* Li$_{2}$AcAlTeSe$_{2}$S (P1, triclinic): DFT-r2SCAN (remark: doubtful) effective mass of electrons 0.72 mₑ
* Ba$_{4}$AsSe$_{2}$I (P2/m, monoclinic): GLLB-SC (remark: doubtful) effective mass of electrons 0.43 mₑ
* RbNa$_{2}$Sc$_{3}$Te$_{6}$ (Cm, monoclinic): HSE12 (remark: doubtful) effective mass of electrons 0.64 mₑ
* CsKS (F$\bar{4}$3m, cubic): DFT-PBEsol effective mass of electrons 0.35 mₑ
* Rb$_{5}$AuI$_{4}$ (I4/mmm, tetragonal): DFT-PBEsol effective mass of electrons 0.59 mₑ
* TiSiC2 (Cm): r2SCAN-L effective mass of electrons 0.70 mₑ
* Ti$_{2}$N$_{2}$O (I4/mmm, tetragonal): PBEsol+U (remark: doubtful) effective mass of electrons 0.38 mₑ
* MgPb$_{3}$S$_{2}$Se$_{2}$ (Pmm2, orthorhombic): DFT-HSE06 effective mass of electrons 0.15 mₑ
* Ba$_{2}$CaSbBr$_{2}$Cl (P4/mmm, tetragonal): DFT-r2SCAN effective mass of electrons 0.44 mₑ
* Ba4Zr3PbO12 (Im-3m): AM05 effective mass of electrons 0.37 mₑ
* AlGe$_{3}$C$_{3}$N (Pm, monoclinic): mBJ effective mass of electrons 0.43 mₑ
* K$_{2}$AuH$_{5}$ (I4mm, tetragonal): MGGAC effective mass of electrons 0.73 mₑ
* SrIn$_{2}$SnO$_{6}$ (R$\bar{3}$, rhombohedral): DFT-r2SCAN effective mass of electrons 0.34 mₑ
* Mg2Zn3STe4 (R3m): rev-vdW-DF2 effective mass of electrons 0.11 mₑ
* Li$_{6}$SbAs (P4/nmm, tetragonal), 2 + 2 superlattice: rMS-RPBEl (remark: doubtful) effective mass of electrons 0.37 mₑ
* ZrSiC$_{2}$ (P3m1, trigonal): AM05 (remark: doubtful) effective mass of electrons 0.24 mₑ
* Cd$_{3}$Mg$_{2}$S$_{4}$Se (R3m, rhombohedral): DFT-PBEsol effective mass of electrons 0.15 mₑ
* MgCd$_{2}$S$_{3}$ (P3m1, trigonal), +3.6% biaxial strain in the (0001) plane, other dimensions held: WC effective mass of electrons 0.15 mₑ
* Au$_{2}$SbAsS$_{4}$ (P1, triclinic): DFT-PBEsol effective mass of electrons 0.38 mₑ
* AgNa$_{2}$LaI$_{6}$ (R3, rhombohedral): r2SCAN+D3(BJ) effective mass of electrons 1.35 mₑ
* GaBP$_{2}$ (R3m, rhombohedral): DFT (LDA) (remark: doubtful: the gap is so narrow that the bands may be inverted) effective mass of electrons 0.31 mₑ
* PbSb2O6-type CaSb2O6 (P-31m), -4.5% biaxial strain in the (0001) plane: rev-vdW-DF2 effective mass of electrons 0.42 mₑ
* monoclinic SrCaPb2TeSeS2 (Pm, no. 6): mBJ effective mass of electrons 0.35 mₑ
* BeCdSi2P4 (I-4): DFT-PBEsol effective mass of electrons 0.34 mₑ
* CsKAgSb (Ama2, orthorhombic): DFT (LDA) effective mass of electrons 0.61 mₑ
* SnCd2Te3 (Pmn21): DFT-r2SCAN effective mass of electrons 0.47 mₑ
* Zr$_{3}$PbO$_{8}$ (P$\bar{4}$3m, cubic): MVS effective mass of electrons 1.00 mₑ
* ZnHfO$_{3}$ (R$\bar{3}$, rhombohedral): SCAN+rVV10 (remark: doubtful: the cell isn't fully relaxed) effective mass of electrons 0.40 mₑ
* Al$_{7}$P$_{4}$Sb$_{3}$ (R3m, rhombohedral): BEEF-vdW (remark: doubtful) effective mass of electrons 0.40 mₑ
* BeHgS$_{2}$ (Pmc2$_{1}$, orthorhombic): DFT-r2SCAN effective mass of electrons 0.21 mₑ
* HgInGaTe$_{4}$ (I$\bar{4}$, tetragonal): DFT-r2SCAN effective mass of electrons 0.11 mₑ
* Cs3RbNi2O4 (Amm2): DFT-PBEsol effective mass of electrons 4.18 mₑ